Calculated properties

According to PBEsol+SOC, the (100) surface of PuPd2Si2 (I4/mmm) (4.0 Å film) (remark: not the ground state) has a work function of 4.2 eV. At the evGW0@r2SCAN level, a neutral germanium vacancy (VGe) (site 1 of 2) in GeNO2 (Pm) (calculated in a cell of 32 atoms) shows a calculated HOMO-LUMO energy gap ΔEHL of 3.739 eV.